Simulation summary

Compound & Space group & Case & Theory & Remark & Result \\
\hline
Ir$_3$RuO$_8$ & Immm & (001) surface & r2SCAN & - & work function φ 5.97 eV \\
Bi$_3$Sn$_2$Cd$_2$P & C2 & - & Boltzmann equation in r²SCAN+rVV10 & without scattering by electrons; metallic, and in good metals electrons carry most of the heat; the lattice part leaves out scattering by electrons, so may be too high & ratio of largest to smallest principal lattice thermal conductivity at 300 K from the phonon Boltzmann equation at the r²SCAN level 1.20; worst-direction phonon thermal conductivity k$_{ph}$ at 300 K (Boltzmann transport, r2SCAN) 0.83 W/(m·K); direction-averaged lattice thermal conductivity κ$_L$ at 300 K from dispersion-corrected r2SCAN 0.942 W/(m·K) \\
ZrHf$_3$C$_4$ & Pm$\bar{3}$m & - & r2SCAN & - & volume 12.6 Å3/atom \\
InZnSbSe & R3m & - & r²SCAN+rVV10 & - & phonon MFP at 50% of cumulative κ$_L$ at 300 K from the Boltzmann transport equation with r2SCAN 41.9 nm; Γ$_{4ph}$/Γ$_{total}$ of heat-carrying phonons at 300 K (r2SCAN, BTE) 23.1 % \\
NbTl$_3$Se$_4$ & I$\bar{4}$3m & - & HSEsol, of the electrons alone, at long wavelengths & - & optical birefringence 0.000; refraction index 2.770 \\
AlPdCaSi$_2$ & I$\bar{4}$m2 & (101) surface & r2SCAN & - & surface energy 1.20 J m⁻² \\
InBiTe & P$\bar{3}$m1 & temperature: 300 & HSE06+D3 & - & HSE06-BTE ratio of four-phonon to total scattering for heat-conducting modes at T = 300 K 22.5 %; MFP below which phonons contribute 50% of κ$_{lat}$ at 300 K (HSE06, BTE) 30.0 nm \\
SnRuPr & Pnma & - & r2SCAN & - & volume 22.9 Å3/atom \\
GaTaBr8 & Cmcm & - & Meep, on r²SCAN with the gap of HSE06 & - & WGP extinction ratio at 193 nm 12.1 dB; WGP transmittance at 193 nm 49 % \\
Pt$_2$Sr & Fd$\bar{3}$m & - & r²SCAN+rVV10 & - & elastic shear modulus 59 GPa; Young modulus 155 GPa \\
TaNb2Au & Cmmm & - & r²SCAN, from the optical spectrum & - & plasma frequency of the conduction electrons 5.42 eV \\
tavorite LiMnPO$_5$H & - & temperature: 300 & Boltzmann equation in the hybrid HSE06 & - & mean relative phonon linewidth at 300 K (BTE, HSE06) 2.81 %; coherence (tunnelling) conductivity normalised to total κ$_L$ at 300 K (HSE06 + BTE) 9.63 % \\